| Formula | Symmetry | Case | Theory | Result |
|---|---|---|---|---|
| Cd<sub>4</sub>CuAs<sub>3</sub> | P-6m2 | - | PBEsol | N(E) within ~0.2 eV of E<sub>F</sub> 0.323 states/eV per atom |
| W2MoSi6 | C2/m | -0.5% biaxial strain in the (010) plane | rev-vdW-DF2 | N(E) within ~0.2 eV of E<sub>F</sub> 0.082 states/eV per atom |
| Ti<sub>5</sub>Ni<sub>4</sub>Pt | P4/mmm | keeping the PtNi<sub>4</sub>Al<sub>5</sub> lattice | rev-vdW-DF2 | N(E) within ~0.2 eV of E<sub>F</sub> 1.297 states/eV per atom |
| beta-PdH | - | (001) plane strained biaxially by +1.6% | PBEsol | N(E) within ~0.2 eV of E<sub>F</sub> 0.236 states/eV per atom; Fermi-surface average of v<sub>F</sub> 7.674 10⁵ m/s; ΔE vs. the undeformed cell 1.673 meV/atom; mean in-plane stress (negative in compression) 2.026 GPa |